First-principles data

Within HSE06, AlCu$_{3}$S$_{4}$ (space group I$\bar{4}$2m) (+1.5% [001] uniaxial strain) is found to have an average DOS within approximately ±0.2 eV of the Fermi level of 0.568 states/eV per atom, a strain energy of 0.316 meV per atom and a stress along the uniaxial loading direction (positive for tension) of 0.586 GPa.